Simulation summary

CuNaSe (Cmme)
functional: LDA
calculated smallest direct gap: 1.993 eV